{"compound": "gaseous SbCl2(SMe)", "system": "name: dichloro(methanethiolato)antimony", "method": "binary-encounter-Bethe (BEB) theory on G0W0 levels//ωB97X-D3(BJ)", "remark": "not checked against measurements", "electron energy E_max at peak ionization cross section [eV]": 64}